DFT results

Calculations on the band of the antisymmetric C-H stretch of CH3 bonded to N (the higher in wavenumber of 2 such; 4 modes per cell) at the reacting site after the step O-H* + SiMe2(NMe2)2 → O-SiMe(NMe2)2* + CH4 on amorphous SiO2 surface model (OH coverage = 4.1 nm⁻²) (1.5 nm² cell) with r²SCAN+rVV10 (remark: one small patch, and a learned potential made the glass; the product may have lower forms) yield an average length of the stretching bonds of 1.092 Å and a Cartesian interatomic force constant along the bond of 30.0 eV/Å².

Calculations on the band of the symmetric Ge-H stretch of GeH3 bonded to Ge (one mode per cell) at the reacting site after the step GeH4(g) → GeH3* + H* (at neighbouring atoms of two dimers in one row (bare Ge and bare Ge)) on bare Si(001)-2×1 (2.4 nm² cell) with r²SCAN+rVV10 (remark: the product may have lower forms) yield an average length of the stretching bonds of 1.528 Å and a Cartesian interatomic force constant along the bond of 15.9 eV/Å².